First-principles data

1. gas-phase dissociation NiMe2(tmeda)⁺ → NiMe(tmeda)⁺ + CH3, tmeda: tetramethylethylenediamine: ωB97M-V//ωB97X-D3(BJ) (remark: not checked against measurements) ΔE_diss(0 K) 1.52 eV
2. NiPr2 elimination from gaseous ScCl2(NiPr2)⁺ yielding ScCl2⁺: ωB97M-V//ωB97X-D3(BJ) (remark: not checked against measurements) ΔE_diss(0 K) 3.37 eV
3. the gas-phase dissociation As(SMe)3⁻ → As(SMe)2⁻ + SMe: ωB97M-V//ωB97X-D3(BJ) (remark: not checked against measurements) ΔE_diss(0 K) 1.09 eV
4. gas-phase dissociation NbF5(SMe2)⁺ (in loosely held pieces) → NbF4(SMe2) + F⁺: ωB97M-V//ωB97X-D3(BJ) (remark: not checked against measurements) ΔE_diss(0 K) 13.60 eV
5. gas-phase dissociation TeCl(NHtBu)⁺ → TeCl + NHtBu⁺ (rearranged): ωB97M-V//ωB97X-D3(BJ) (remark: not checked against measurements; the ion is at best metastable) ΔE_diss(0 K) -0.70 eV
6. gas-phase dissociation Si(OMe)3(dmp)⁺ → Si(OMe)2(dmp)⁺ + OCH3, dmp: 3-dimethylaminopropyl: ωB97M-V//ωB97X-D3(BJ) (remark: not checked against measurements) ΔE_diss(0 K) 1.46 eV
7. gas-phase dissociation Hf(SiH3)(NMe2)3⁻ → Hf(NMe2)3 + SiH3⁻: ωB97M-V//ωB97X-D3(BJ) (remark: not checked against measurements; the ion is at best metastable; a dipole-bound anion wouldn't show in this basis) ΔE_diss(0 K) 1.54 eV
8. the gas-phase dissociation TiCl3(hfac)⁻ → TiCl3 + hfac⁻, hfac: hexafluoroacetylacetonato: ωB97M-V//ωB97X-D3(BJ) (remark: not checked against measurements; far from the other functionals) ΔE_diss(0 K) 2.78 eV
9. the gas-phase dissociation WO2(NMe2)⁺ → WO2 + NMe2⁺ (rearranged): ωB97M-V//ωB97X-D3(BJ) (remark: not checked against measurements; spin-contaminated) ΔE_diss(0 K) 1.82 eV
10. gas-phase dissociation TeMePh⁺ → TeMe⁺ + Ph: ωB97M-V//ωB97X-D3(BJ) (remark: not checked against measurements) ΔE_diss(0 K) 3.56 eV
11. the gas-phase dissociation Cr(CO)4(PMe3)⁻ → Cr(CO)4⁻ + PMe3: ωB97M-V//ωB97X-D3(BJ) (remark: not checked against measurements) ΔE_diss(0 K) 1.65 eV
12. gas-phase dissociation RhCp(vtms)(CO)⁺ → RhCp(CO) + SiMe3(vinyl)⁺, vtms: vinyltrimethylsilane: ωB97M-V//ωB97X-D3(BJ) (remark: not checked against measurements; a ground state's spin is unsure) ΔE_diss(0 K) 4.30 eV
13. gas-phase dissociation La(NH2)(OiPr)2⁻ → La(OiPr)2 + NH2⁻: ωB97M-V//ωB97X-D3(BJ) (remark: not checked against measurements) ΔE_diss(0 K) 3.57 eV
14. gas-phase dissociation SeCl(NHtBu)⁺ → SeCl⁺ + NHtBu: ωB97M-V//ωB97X-D3(BJ) (remark: not checked against measurements; the ion is at best metastable) ΔE_diss(0 K) 3.75 eV
15. gas-phase dissociation W(CO)4(py)⁺ → W(CO)4⁺ + pyridine, py: pyridine: ωB97M-V//ωB97X-D3(BJ) (remark: not checked against measurements; far from the other functionals) ΔE_diss(0 K) 2.81 eV
16. gas-phase dissociation SeMe(NiPr2)⁻ (in loosely held pieces) → SeMe⁻ + NiPr2: ωB97M-V//ωB97X-D3(BJ) (remark: not checked against measurements) ΔE_diss(0 K) 0.48 eV